DFT results

| Formula | Case | Functional | Remark | In IAO charge (ground state) [e] |
|---|---|---|---|---|
| model 2 of an amorphous SiO2 film on amorphous InGaZnO4 | In atom (bonded to 5 O at 2.07 to 2.48 Å and 1 N at 2.12 Å; bonded to the added N; 0.3 Å into the amorphous InGaZnO4 from the interface) at an O vacancy with added N (charge +1; 1.6 Å into the amorphous SiO2 from the interface) in a stack | HSE | one small model of the interface | 1.21 |